Calculated properties

crystal & system & method & remark & result \\
\hline
substitutional In at a site 3.8 Å below the Ir(100) surface & - & r2SCAN+rVV10 on rescaled rev-vdW-DF2 geometries & the same calculation in rev-vdW-DF2 missed its lab check on pure metals; the real surface reconstructs, unlike this one & substitution energy (In taken from gaseous InH3 minus 3/2 H2, Ir returned to solid Ir) -1.63 eV \\
Mo in place of one Ta atom 1.3 Å below the Al-terminated Al3Ta(110) surface & - & RPBE on rescaled rev-vdW-DF2 geometries & the same calculation in rev-vdW-DF2 missed its lab check on pure metals & substitution energy (Mo taken from solid Mo, Ta returned to solid Ta) 0.15 eV; segregation energy (from the like site 4.0 Å deep, negative if this site is favored) 0.16 eV \\
Si_Ni defect 0.2 Å beneath the Al/Ni-terminated (110) surface of NiAl & - & RPBE on rescaled rev-vdW-DF2 geometries & the same calculation in rev-vdW-DF2 missed its lab check on pure metals & substitution energy (Si taken from solid Si, Ni returned to ferromagnetic solid Ni) 0.81 eV; segregation energy (from the like site 4.2 Å deep, negative if this site is favored) -1.25 eV \\
substitutional Ru on the Ni site 4.4 Å below the Ni-terminated δ-Ni2Si(100) surface & lattice parameters b < a < c & RPBE on rescaled rev-vdW-DF2 geometries & the same calculation in rev-vdW-DF2 missed its lab check on pure metals; the clean slab may be magnetic & substitution energy (Ru taken from solid Ru, Ni returned to ferromagnetic solid Ni) 0.19 eV \\
one N atom filling a single Al vacancy in the top atomic layer of the Al-terminated (110) facet of Al3Ti & off-site relaxation of N & BEEF-vdW on rescaled rev-vdW-DF2 geometries & the same calculation in rev-vdW-DF2 missed its lab check on pure metals & substitution energy (N taken from gaseous NH3 minus 3/2 H2, Al returned to solid Al) 1.33 eV; segregation energy (from the like site 5.4 Å deep, negative if this site is favored) -0.40 eV \\
Sn in place of one Si atom 0.6 Å below the Co/Si-terminated CoSi(100) surface & Sn relaxes off the site & rev-vdW-DF2 & this method missed its lab check on pure metals; the clean slab may be magnetic & substitution energy (Sn taken from solid α-Sn, Si returned to solid Si) 0.89 eV \\
Zr_Sc defect 4.9 Å beneath the Al/Sc-terminated (111) surface of Al3Sc & - & BEEF-vdW on rescaled rev-vdW-DF2 geometries & the same calculation in rev-vdW-DF2 missed its lab check on pure metals & substitution energy (Zr taken from solid Zr, Sc returned to solid Sc) -0.21 eV \\
B substituting for one Ti atom 4.6 Å beneath the Si/Ti-terminated (131) surface of C54 TiSi2 & B relaxes to an off-site position, axes chosen so that a < b < c & rev-vdW-DF2 & this method missed its lab check on pure metals; metastable, as the impurity lies lower away from the site & substitution energy (B taken from gaseous BH3 minus 3/2 H2, Ti returned to solid Ti) 3.55 eV \\
one Al atom filling a single Ni vacancy 0.5 Å beneath the Ni/Si-terminated (111) facet of NiSi & lattice parameters b < a < c & BEEF-vdW on rescaled rev-vdW-DF2 geometries & the same calculation in rev-vdW-DF2 missed its lab check on pure metals & substitution energy (Al taken from solid Al, Ni returned to ferromagnetic solid Ni) 0.37 eV; segregation energy (from the like site 4.0 Å deep, negative if this site is favored) -1.41 eV \\
one In-for-Al substitution 2.8 Å deep in RuAl(100) with Al termination & - & BEEF-vdW on rescaled rev-vdW-DF2 geometries & the same calculation in rev-vdW-DF2 missed its lab check on pure metals & substitution energy (In taken from gaseous InH3 minus 3/2 H2, Al returned to solid Al) 0.04 eV; segregation energy (from the like site 5.8 Å deep, negative if this site is favored) -0.10 eV \\
Ru-substituted Nb(110) (one host atom replaced in the top layer) & - & r2SCAN+rVV10 on rescaled rev-vdW-DF2 geometries & the same calculation in rev-vdW-DF2 missed its lab check on pure metals & substitution energy (Ru taken from solid Ru, Nb returned to solid Nb) -0.75 eV; segregation energy (from the like site 4.6 Å deep, negative if this site is favored) 0.46 eV \\
substitutional N at a site 4.0 Å below the Rh(110) surface & off-site relaxation of N & RPBE on rescaled rev-vdW-DF2 geometries & the same calculation in rev-vdW-DF2 missed its lab check on pure metals & substitution energy (N taken from gaseous NH3 minus 3/2 H2, Rh returned to solid Rh) 3.62 eV; segregation energy (from the like site 5.2 Å deep, negative if this site is favored) 0.07 eV \\
Al-terminated θ-CuAl2(001) with one Cu atom 3.5 Å below the surface replaced by O & off-site relaxation of O & r2SCAN+rVV10 on rescaled rev-vdW-DF2 geometries & the same calculation in rev-vdW-DF2 missed its lab check on pure metals; metastable, as the impurity lies lower away from the site & substitution energy (O taken from gaseous H2O minus H2, Cu returned to solid Cu) 0.33 eV \\
substitutional Sn at a lattice site 2.0 Å below the ferromagnetic Ni(111) surface & - & RPBE on rescaled rev-vdW-DF2 geometries & the same calculation in rev-vdW-DF2 missed its lab check on pure metals & substitution energy (Sn taken from solid α-Sn, Ni returned to ferromagnetic solid Ni) 0.04 eV; segregation energy (from the like site 4.0 Å deep, negative if this site is favored) -0.01 eV \\
B in place of one Al atom 2.4 Å below the Al(111) surface & B relaxes off the site & RPBE on rescaled rev-vdW-DF2 geometries & the same calculation in rev-vdW-DF2 missed its lab check on pure metals; a whole plane shifted sideways, so it may depend on the slab's size; metastable, as a structure with a displaced host atom lies lower & substitution energy (B taken from gaseous BH3 minus 3/2 H2, Al returned to solid Al) 0.86 eV; segregation energy (from the like site 4.7 Å deep, negative if this site is favored) -0.12 eV \\
one N-for-Si substitution 4.5 Å deep in IrSi(011) with Si termination & b < a < c setting, N relaxes off-site & rev-vdW-DF2 & this method missed its lab check on pure metals & substitution energy (N taken from gaseous NH3 minus 3/2 H2, Si returned to solid Si) 5.09 eV \\
Pt in place of one Si atom in the top plane of the Ru/Si-terminated CsCl-type RuSi(110) surface & - & BEEF-vdW on rescaled rev-vdW-DF2 geometries & the same calculation in rev-vdW-DF2 missed its lab check on pure metals & substitution energy (Pt taken from solid Pt, Si returned to solid Si) 1.29 eV; segregation energy (from the like site 4.2 Å deep, negative if this site is favored) -1.27 eV \\
Y substituted at the Ta position in non-crystalline Ta36Si14N50 & averaged over sites & RPBE on r2SCAN geometries & not checked against measurements; a learned potential made the glass; only 1 site gave a value & substitution energy (against bulk Y and bulk Ta) -0.42 eV \\
Nb-substituted Mo(110) (one host atom replaced in the top layer) & - & rev-vdW-DF2 & this method missed its lab check on pure metals & substitution energy (Nb taken from solid Nb, Mo returned to solid Mo) -0.54 eV; segregation energy (from the like site 4.4 Å deep, negative if this site is favored) -0.14 eV \\
Ru_Si in tetragonal MoSi2(110) (Mo/Si termination, site depth 2.3 Å) & - & r2SCAN+rVV10 on rescaled rev-vdW-DF2 geometries & the same calculation in rev-vdW-DF2 missed its lab check on pure metals & substitution energy (Ru taken from solid Ru, Si returned to solid Si) 2.64 eV; segregation energy (from the like site 4.5 Å deep, negative if this site is favored) -0.82 eV \\
substitutional O at a site 4.6 Å below the Ta(110) surface & off-site relaxation of O & RPBE on rescaled rev-vdW-DF2 geometries & the same calculation in rev-vdW-DF2 missed its lab check on pure metals & substitution energy (O taken from gaseous H2O minus H2, Ta returned to solid Ta) 0.92 eV \\
substitutional Mg at a site 3.9 Å below the Pd(100) surface & - & BEEF-vdW on rescaled rev-vdW-DF2 geometries & the same calculation in rev-vdW-DF2 missed its lab check on pure metals & substitution energy (Mg taken from solid Mg, Pd returned to solid Pd) -2.16 eV \\
F-substituted Ru(10-10) (one host atom replaced in the top layer) & off-site relaxation of F & r2SCAN+rVV10 on rescaled rev-vdW-DF2 geometries & the same calculation in rev-vdW-DF2 missed its lab check on pure metals & substitution energy (F taken from gaseous HF minus ½ H2, Ru returned to solid Ru) 0.27 eV; segregation energy (from the like site 4.6 Å deep, negative if this site is favored) -4.11 eV \\
Al in place of one Ti atom 3.8 Å below the Si/Ti-terminated Ti5Si3(0001) surface & - & r2SCAN+rVV10 on rescaled rev-vdW-DF2 geometries & the same calculation in rev-vdW-DF2 missed its lab check on pure metals; the slab may have a lower magnetic state; not fully relaxed & substitution energy (Al taken from solid Al, Ti returned to solid Ti) 1.11 eV \\